amorphous Si3N4 with 4.3 NH2 and 4.3 NH per nm², reaction N-H* + HfCl4 → N-HfCl3* + HCl at a full inhibitor layer of dichlorodimethylsilane (bound by SiMe2Cl2 + H* → SiC2H6Cl* + HCl; 2.6 per nm²), less one molecule per cell,, 1.16 nm² cell | optB88-vdW//r2SCAN+rVV10 (remark: not checked against measurements; from a constrained structure, not a true saddle; its edge-sharing tetrahedra may be unusually reactive; one patch of a glass that a learned potential made; the products lie above the transition state; the slab has a lower form) | energy of the transition state with respect to the separated reactants -0.53 eV | inhibitor-induced shift in transition-state energy (inhibited minus uninhibited surface, each at its best site) 0.70 eV
polar orthorhombic HfO2 with Ce substituting for 6.25% of the cations, (111) thin film, in-plane biaxial strain 0%, one Hf30Ce2O64 quasirandom supercell, homogeneous ferroelectric switching along the polar/spacer layer-exchange path | HSE06 on r2SCAN+rVV10 geometries (remark: not checked against measurements; may be too low, as this method's own top may lie elsewhere; another path to the same state is lower) | transition-state energy for polarization switching, relative to the initial polar state 51.4 meV per formula unit
Cd–La pair (neutral atoms, isolated), lowest state found, E(AB) − E(A) − E(B) | scalar-relativistic LDA (remark: not checked against measurements) | two-body interaction energy at 0.35 Å separation 9711.3 eV | two-body interaction energy at 0.4 Å separation 6773.9 eV | two-body interaction energy at 0.45 Å separation 4858.1 eV | two-body interaction energy at 0.5 Å separation 3568.7 eV | two-body interaction energy at 0.6 Å separation 1971.4 eV | two-body interaction energy at 0.7 Å separation 1152.4 eV
V–Sb pair (neutral atoms, isolated), unrestricted formalism, lowest electronic state obtained | scalar-relativistic r2SCAN | number of spin-up minus spin-down electrons with the atoms 0.8 Å apart 0.00 | number of spin-up minus spin-down electrons with the atoms 0.9 Å apart 0.00 | number of spin-up minus spin-down electrons with the atoms 1 Å apart 0.00 | number of spin-up minus spin-down electrons with the atoms 1.1 Å apart 0.00 | number of spin-up minus spin-down electrons with the atoms 1.2 Å apart 4 | number of spin-up minus spin-down electrons with the atoms 1.3 Å apart 4
non-crystalline Al2O3 with 7.2 surface OH groups per square nanometer, reaction W(CO)6 → W(CO)5* + CO at a full inhibitor layer of aniline (bound by aniline + OH* → C6H6N* + H2O; 4.5 per nm²), A = 1.11 nm², P = 10 Pa | transition-state theory on HSE06-D3(BJ)//r2SCAN+rVV10 (remark: not checked against measurements; from a constrained structure, not a true saddle; one patch of a glass that a learned potential made; the final products' energy is unknown; the slab has a lower form; with estimated vibrations) | log10 of net reaction events per site per second at 150 °C, disregarding competing reactions -87.3 | log10 of net reaction events per site per second at 250 °C, disregarding competing reactions -70.7 | log10 of net reaction events per site per second at 350 °C, disregarding competing reactions -59.5
non-crystalline Ta2O5 with 4.7 surface OH groups per square nanometer, reaction O-H* + Ru(tmm)(CO)3 → O-Ru(CO)3(tmm·H)* (Ru(tmm)(CO)3 = tricarbonyl(trimethylenemethane)ruthenium) at a full inhibitor layer of butanethiol (bound by BuSH + OH* → C4H9S* + H2O; 3.1 per nm²), less one molecule per cell,, A = 1.27 nm² per cell | HSE06-D3(BJ)//r2SCAN+rVV10 (remark: not checked against measurements; one patch of a glass that a learned potential made; the slab has a lower form) | adsorbed-product state energy with respect to the isolated reactants -0.99 eV
GeH2⁻ formation from gaseous GeH2(GeH3) by electron-induced dipolar dissociation with loss of GeH3⁺ | CCSD(T)//ωB97X-D3(BJ) (remark: not checked against measurements) | thermochemical threshold Eth(0 K) 8.82 eV
gaseous Si(GeH3)F3⁺, doublet, cation of: trifluoro(germyl)silane | ωB97X-D3(BJ) | E_ZPE 0.872 eV | harmonic frequency of the softest vibrational mode 80 1/cm | highest harmonic vibrational frequency 2266 1/cm